Computed values

- CuAuSn (F-43m): SevenNet-0 (machine-learned potential) volume 20.7 Å^3/atom